| Compound | Symmetry | Method | Remark | Energy of mixing from Ba4N2FBr and Sr4N2FBr in the R-3m structure [meV/atom] |
|---|---|---|---|---|
| Ba₂BrFN₂Sr₂ | P2/m, monoclinic | SevenNet-0+D3(BJ) (machine-learned potential) | doubtful: the cell and its end members may not have kept one structure | 29.76 |